DFT results

Formula  Space group  Case  Theory  Remark  Surface energy γ [J/m²]
KIn₄ (1 0 2) surface  I4/mmm, no. 139  -  r2SCAN meta-GGA  -  0.52
orthorhombic Ni₂Ge (1 0 0) surface  -  no spin  r2SCAN meta-GGA  -  1.37
Lu₆Mg₃O₂N₂Se₆F₂ (1 2̄ 2) surface  P1̄, no. 2  -  r2SCAN+rVV10  -  0.78
Ni₃IrSe₈ (21̄1̄3) surface  R3̄, no. 148  -  r2SCAN meta-GGA  -  0.53
LiSc6RuI12  R-3  (21-31) surface  r2SCAN+rVV10  -  0.26
ordered K₀.₁₂₅Na₀.₈₇₅ (1 1 1) surface  Fm3̄m, no. 225  -  r2SCAN meta-GGA  -  0.18
MgTiV4O9  P-3  (0001) surface  r2SCAN meta-GGA  -  1.63
Cd₂Al₄Cr₃Te₁₂ (101̄2) surface  P3̄m1, no. 164  -  r2SCAN+rVV10  perhaps lowered by a distortion  0.57
HfSnO4  P2/m  (100) surface  r2SCAN meta-GGA  -  1.45
Sc₂Fe₃Co (202̄5) surface  R3̄m, no. 166  -  r2SCAN meta-GGA  -  2.28
TlCuZn₁₄S₁₆ (1 1 2) surface  I4̄2m, no. 121  -  r2SCAN meta-GGA  may be polar  0.69
Ga₇Al₈SbAs₁₆ (112̄0) surface  R3m, no. 160  -  r2SCAN meta-GGA  -  0.66
Li₁₀Lu₁₀O₁₉ (0 1 0) surface  P2₁/m, no. 11  -  r2SCAN meta-GGA  -  1.45
TaNb2O6  P21/c  (120) surface  r2SCAN meta-GGA  -  1.53
CsRbC₂O₄ (0 1 0) surface  P2₁/c, no. 14  -  r2SCAN+rVV10  -  0.28
ThZr2O6  P-1  (10-1) surface  r2SCAN meta-GGA  -  1.01